DFT results

Q: What does optB88-vdW//rev-vdW-DF2 give for CH3C(O)CHCCH2/ScSi(010) (Sc/Si-terminated, axis convention c < a < b) (remark: the same calculation in rev-vdW-DF2 missed its lab check; the program warned about an electronic state)?
A: The ΔE_ads (negative for stable adsorption) is -3.85 eV and the ΔEf (vs. CH4(g), H2O(g), H2(g)) is 3.30 eV.

Task: estimate the rev-vdW-DF2 result for adsorbed CH3Cl on Al/Ir-terminated IrAl(110) (remark: this method missed its lab check).
Answer: ΔE_ads (negative for stable adsorption) -0.43 eV and ΔEf (vs. CH4(g), HCl(g), H2(g)) 0.42 eV

Q: What does rev-vdW-DF2 give for adsorbed CH3CH2CH3 on N/Ti-terminated TiN(100) (remark: this method missed its lab check)?
A: The ΔE_ads (negative for stable adsorption) is -0.35 eV and the formation energy referenced to gas-phase CH4 and H2 is 0.98 eV.

Q: What does ωB97M-V//r²SCAN+rVV10 give for AlCl3 adsorbed on bare Si(111), with adatoms and rest atoms (2×2) (coverage 0.65 per nm², intact) (remark: the same calculation in r2SCAN+rVV10 missed its lab check; counts from the monomer, though the vapour can be largely dimers)?
A: The binding energy to the surface (negative if bound) is -2.09 eV.